Calculated properties

With PBE0+SOC, we obtain for scheelite-type BaWO4 (sheared by +3.6% between the [110] and [001] axes) a wavenumber of the lowest-lying optical phonon at the Brillouin zone centre (negative if imaginary) of 63.78 cm⁻¹.
Calculations on ordered Sn0.25Si0.75 [Cmcm] (-1% (001) biaxial strain) with PET-OMAD-S (machine-learned potential) yield an energy difference ΔE with respect to the unstrained lattice of 1.879 meV atom⁻¹ and an average in-plane stress (tensile positive) of -1.315 GPa.
Calculations on Li3ClI2 [Imm2] (+1.5% biaxial strain in the (001) plane, other dimensions held) with WC yield an energy difference ΔE with respect to the unstrained lattice of 1.602 meV atom⁻¹ and an average in-plane stress (tensile positive) of 0.592 GPa.
With PBEsol+DMFT, we obtain for Fe2NiPd [C2/m] a largest screened d-shell local moment in the paramagnetic phase of 2.453 Bohr magnetons and a largest instantaneous d-shell magnetic moment of 2.713 Bohr magnetons.
With r2SCAN+D3(BJ)-ATM, we obtain for CsLuRuH6 [F-43m] a mean atomic volume of 12.3 A^3/atom.
Calculations on Sc2ZrGa [P4/mmm] with HSE06 yield a mean atomic volume of 21.4 A^3/atom.
Calculations on LaGaSe2 [P2_1] (under 2 GPa pressure) with PBEsol yield a lattice parameter a of 4.013 Å, a unit cell dimension b of 6.767 Å, a c lattice constant of 7.131 Å, a ρ_calc of 6.551 g cm⁻³, an average distance from each atom to its closest neighbor of 2.697 Å and a shortest center-to-vertex distance in the Ga coordination polyhedron of 2.488 Å.
With HSE06, we obtain for CaZn2P2 [P-3m1] (ε_[11-20] = +4.5%, uniaxial) a calculated bandgap energy of 1.02 eV.